Compound & Case & Method & Remark & Result \\
\hline
the reaction Si2H6* → SiH3SiH2* + H* on Ru(10-15) precovered with 2.4 Me-amd per nm² & 1.69 nm² cell, Me-amd: N,N'-dimethylacetamidinate & harmonic transition-state theory on optB88-vdW//rev-vdW-DF2 & the same calculation in rev-vdW-DF2 missed its lab check on clean surfaces' barriers; an adsorbate has partly split; an adsorbed state may be short-lived; it may split as it lands & log10 k_fwd (s⁻¹) at 200 °C 13.0; log10 k_fwd (s⁻¹) at 300 °C 13.1; log10 k_fwd (s⁻¹) at 400 °C 13.1 \\
CoCl₂* + SiH₃* -> CoCl* + SiH₃Cl* on Co/Si-terminated CoSi₂ (110) & - & harmonic transition-state theory on rev-vdW-DF2 & this method missed its lab check on barriers; further bonds break past the saddle & log10(kf/s⁻¹) at 200 °C, per site at unit coverages 2.0; log10(kf/s⁻¹) at 300 °C, per site at unit coverages 3.9; log10(kf/s⁻¹) at 400 °C, per site at unit coverages 5.3; log10(k_rev/s⁻¹) at 300 °C, per site at unit coverages 2.8 \\
reaction MoH2Cp2* → MoH2(Cp)* + (Cp)* on Mo(321) & - & harmonic transition-state theory on RPBE//rev-vdW-DF2 & an adsorbate's ring lies on the surface, and has nearly left its metal; the saddle has no imaginary mode on a rigid slab; it probably has a faster way to split & log10 k_fwd (s⁻¹) at 200 °C 13.0; log10 k_fwd (s⁻¹) at 300 °C 13.0; log10 k_fwd (s⁻¹) at 400 °C 12.9 \\
Si₃H₈* dissociating to SiH₃SiHSiH₃* + H* on Co/Si-terminated CoSi(100) at 2.6 acac/nm² & 1.56 nm² cell, acac: acetylacetonate & harmonic transition-state theory on RPBE//rev-vdW-DF2 & an adsorbate has partly split; it may split as it lands & log10 k_fwd (s⁻¹) at 200 °C 10.9; log10 k_fwd (s⁻¹) at 300 °C 11.3; log10 k_fwd (s⁻¹) at 400 °C 11.6 \\
reaction Si2Cl6* → 2 SiCl3* on Si-terminated C54-TiSi2(111) precovered with 3.3 (Cp) per nm² & cell cross-section 1.82 nm^2 & harmonic transition-state theory on optB88-vdW//rev-vdW-DF2 & the same calculation in rev-vdW-DF2 missed its lab check on clean surfaces' barriers; only an estimate, as no saddle converged; may be too fast, as any rise to the separated fragments isn't counted & log10 k_fwd (s⁻¹) at 200 °C -8.6; log10 k_fwd (s⁻¹) at 300 °C -4.6; log10 k_fwd (s⁻¹) at 400 °C -1.7; log10 of the reactive sticking probability at 300 °C, assuming no blocking by the layer -14.9 \\
reaction Ir(C2H4)(Cp)* → Ir(C2H4)* + (Cp)* on Ir(111) & - & harmonic transition-state theory on optB88-vdW//rev-vdW-DF2 & the same calculation in rev-vdW-DF2 missed its lab check on barriers; an adsorbate's ring lies on the surface, and has nearly left its metal & log10 k_fwd (s⁻¹) at 200 °C 9.5; log10 k_fwd (s⁻¹) at 300 °C 10.2; log10 k_fwd (s⁻¹) at 400 °C 10.6 \\
reaction Si3H8* → SiH3SiHSiH3* + H* on Si-terminated tetragonal MoSi2(112) precovered with 3.6 (Cp) per nm² & cell cross-section 1.65 nm^2 & harmonic transition-state theory on optB88-vdW//rev-vdW-DF2 & the same calculation in rev-vdW-DF2 missed its lab check on clean surfaces' barriers; the barrier may be too high, as the path starts above the reactants' lowest state; the layer rearranges into a higher form than its reference, and a lower one may exist; the search may have missed a lower arrangement of the layer & log10 k_fwd (s⁻¹) at 200 °C -2.7; log10 k_fwd (s⁻¹) at 300 °C -0.3; log10 k_fwd (s⁻¹) at 400 °C 1.5; log10 of the reactive sticking probability at 300 °C, assuming no blocking by the layer -12.6 \\
the reaction CHCCHCC* → CCCHCC* + H* on Al/Ru-terminated RuAl(110) & - & harmonic transition-state theory on RPBE//rev-vdW-DF2 & - & log10 k_fwd (s⁻¹) at 200 °C 3.9; log10 k_fwd (s⁻¹) at 300 °C 5.6; log10 k_fwd (s⁻¹) at 400 °C 6.8; log10(k_rev/s⁻¹) at 300 °C, per site at unit coverages 7.6 \\
reaction Rh(EtCp)(chd)* → Rh(chd)* + (EtCp)* on Rh(111) precovered with 5.7 NH per nm² & 1.57 nm² cell, chd: 1,3-cyclohexadiene & harmonic transition-state theory on RPBE//rev-vdW-DF2 & DFT didn't follow the whole path; may be too fast, as any rise to the separated fragments isn't counted; the reactant is unbound in this method, so this means little & log10 k_fwd (s⁻¹) at 200 °C -15.2; log10 k_fwd (s⁻¹) at 300 °C -10.3; log10 k_fwd (s⁻¹) at 400 °C -6.8 \\
reaction Si₃H₈* → SiH₃SiH₂* + SiH₃* on the Ni/Si termination of NiSi(111) precovered by Cp at 1.9 per nm² & cell cross-section 1.54 nm^2 & harmonic transition-state theory on RPBE//rev-vdW-DF2 & the reactant is unbound in this method, so this means little & log10 k_fwd (s⁻¹) at 200 °C 0.8; log10 k_fwd (s⁻¹) at 300 °C 2.6; log10 k_fwd (s⁻¹) at 400 °C 3.8 \\
reaction AlCpCl* → Al(Cp)* + Cl* on Al-terminated NiAl(100) & - & harmonic transition-state theory on RPBE//rev-vdW-DF2 & an adsorbate's ring lies on the surface, and has nearly left its metal & log10 k_fwd (s⁻¹) at 200 °C 8.6; log10 k_fwd (s⁻¹) at 300 °C 9.3; log10 k_fwd (s⁻¹) at 400 °C 9.9; log10(k_rev/s⁻¹) at 300 °C, per site at unit coverages 7.6 \\
elementary step IrCl(CO)₃* → IrCl(CO)₂* + CO* on IrAl(110) (Al/Ir termination) precovered with 5.9 Cl per nm² & cell cross-section 1.02 nm^2 & harmonic transition-state theory on rev-vdW-DF2 & this method missed its lab check on clean surfaces' barriers; the layer rearranges into a higher form than its reference, and a lower one may exist; an adsorbed state may be short-lived; the surface itself rearranges; may be too fast, as any rise to the separated fragments isn't counted; further bonds break past the saddle & log10 k_fwd (s⁻¹) at 200 °C 8.2; log10 k_fwd (s⁻¹) at 300 °C 9.0; log10 k_fwd (s⁻¹) at 400 °C 9.6 \\
cleavage of AlHI₂* into AlI₂* + H* on a D0₂₃ ZrAl₃(110) slab terminated by Al & - & harmonic transition-state theory on optB88-vdW//rev-vdW-DF2 & the same calculation in rev-vdW-DF2 missed its lab check on barriers & log10 k_fwd (s⁻¹) at 200 °C 10.3; log10 k_fwd (s⁻¹) at 300 °C 10.9; log10 k_fwd (s⁻¹) at 400 °C 11.3; log10(k_rev/s⁻¹) at 300 °C, per site at unit coverages 11.9; log10 γ at 300 °C, γ = reaction probability per gas-surface collision 0.0 \\
reaction SiH3CH3* → SiH2CH3* + H* on Si-terminated IrSi(011) (axes b < a < c) precovered with 2.5 CH2CHCH2 per nm² & cell cross-section 1.57 nm^2 & harmonic transition-state theory on RPBE//rev-vdW-DF2 & the reactant is unbound in this method, so this means little & log10 k_fwd (s⁻¹) at 200 °C 2.2; log10 k_fwd (s⁻¹) at 300 °C 3.8; log10 k_fwd (s⁻¹) at 400 °C 4.9 \\
the reaction Cu(iPr-amd)* → Cu* + iPr-amd* on Al-terminated θ-CuAl2(001) precovered with 5.5 C2H5 per nm² & 1.83 nm² cell, iPr-amd: N,N'-diisopropylacetamidinate & harmonic transition-state theory on optB88-vdW//rev-vdW-DF2 & the same calculation in rev-vdW-DF2 missed its lab check on clean surfaces' barriers; the surface itself rearranges; the layer rearranges into a higher form than its reference, and a lower one may exist; an adsorbed state may be short-lived; may be too fast, as any rise to the separated fragments isn't counted & log10 k_fwd (s⁻¹) at 200 °C 1.6; log10 k_fwd (s⁻¹) at 300 °C 3.6; log10 k_fwd (s⁻¹) at 400 °C 5.0 \\
the reaction AlH3(N(CH3)3)* → AlH2(N(CH3)3)* + H* on Al-terminated Al3Ti(110) precovered with 7.1 Br per nm² & 1.4 nm² cell & harmonic transition-state theory on r2SCAN+rVV10//rev-vdW-DF2 & the same calculation in rev-vdW-DF2 missed its lab check on clean surfaces' barriers; the surface itself rearranges; an adsorbed state may be short-lived; the layer has a lower arrangement that the search missed; the layer rearranges into a higher form than its reference, and a lower one may exist; the search may have missed a lower arrangement of the layer; may include a further rebuilding of the surface; may be too fast, as any rise to the separated fragments isn't counted & log10 k_fwd (s⁻¹) at 200 °C 9.8; log10 k_fwd (s⁻¹) at 300 °C 10.3; log10 k_fwd (s⁻¹) at 400 °C 10.7 \\
SiH₄* + F* → SiH₃* + HF* on Si-terminated TaSi₂(101̄2) with a F precoverage of 15.7 per nm² & cell cross-section 1.53 nm^2 & harmonic transition-state theory on RPBE//rev-vdW-DF2 & the surface itself rearranges; the layer rearranges into a lower form than its reference; an adsorbed state may be short-lived; it may split as it lands; the layer rearranges into a higher form than its reference, and a lower one may exist; the layer has a lower arrangement that the search missed; the search may have missed a lower arrangement of the layer; may include a further rebuilding of the surface; a lower path, on which other bonds change too, may exist & log10(kf/s⁻¹) at 200 °C, per site at unit coverages -22.8; log10(kf/s⁻¹) at 300 °C, per site at unit coverages -16.9; log10(kf/s⁻¹) at 400 °C, per site at unit coverages -12.7 \\